{"formula": "ZnSiO3", "sg": "Pnma", "case": "neutral Si vacancy, 40-atom cell", "xc": "r2SCAN", "mean radial shift ⟨Δr⟩ of the defect's first neighbours (negative if inward) [Å]": 0.144}
{"formula": "Bi2HgSn2(1 0 0)", "sg": "P-1", "case": "film 17.6 angstroms in thickness", "xc": "PBEsol", "theoretical E_gap [eV]": 0.00}
{"formula": "PtYCa2Sr", "sg": "P4/mmm", "case": "neutral Ca antisite on the Y site, 30-atom supercell, referenced to the pure elements", "xc": "HSE06", "remark": "doubtful: it includes the strain energy of another functional's geometry", "E_f [eV]": 0.07}
{"formula": "ScAl3As4S16", "sg": "I-4", "xc": "HSE06", "remark": "doubtful: the cell and its end members may not have kept one structure", "energy relative to the composition-weighted average of ScAsS4 and AlAsS4 in their I-4 forms [meV atom⁻¹]": 3.100}
{"formula": "β-zirconium monosilicide(1 0 0)", "case": "film 5.6 angstroms in thickness", "xc": "PBEsol", "workfunction [eV]": 3.92}
{"formula": "GaPd6Zr", "sg": "P4/mmm", "case": "In at the Pd position (next to 2 Ga, 8 Pd and 2 Zr), 1/24 substitution", "xc": "BEEF-vdW", "remark": "doubtful: it includes the strain energy of another functional's geometry", "ΔE_sub [eV]": 0.20}
{"formula": "Zn4Pt5Sc", "sg": "P4/mmm", "xc": "HSE06", "theoretical E_gap [eV]": 0.00}
{"formula": "SnPdRhHf(1 1 0)", "sg": "F-43m", "case": "film 9.2 angstroms in thickness", "xc": "PET-OMAD-S (machine-learned potential)", "E_surf [J m-2]": 1.25}
{"formula": "CuAuLaCa", "sg": "F-43m", "case": "neutral Au antisite on the La site, periodic cell with 32 atoms", "xc": "HSE03", "electronic density of states near the Fermi level (within about 0.4 eV) [states/eV per atom]": 0.586}
{"formula": "TiRb2BrCl5", "sg": "I4mm", "xc": "PET-OMat-S (machine-learned potential)", "enthalpy of formation [eV per atom]": -1.94}
{"formula": "SnMo5", "sg": "Cmmm", "xc": "PBEsol", "electronic density of states near the Fermi level (within about 0.4 eV) [states/eV per atom]": 0.845}
{"formula": "ordered Ba2InTe1.5Se2.5", "sg": "P1", "xc": "PBEsol", "enthalpy of formation [eV per atom]": -1.25}